| crystal | system | theory | remark | E<sub>f</sub>(ε) − E<sub>f</sub>(0) for charge state q = 0, biaxial strain ε = +2% in the (001) plane, most favorable orientation [meV] |
|---|---|---|---|---|
| Si | antimony–tellurium defect pair (Sb<sub>Si</sub>–Te<sub>Si</sub>), ground-state configuration in each charge state | HSE06 | a charge isn't stable at this strain | -415 |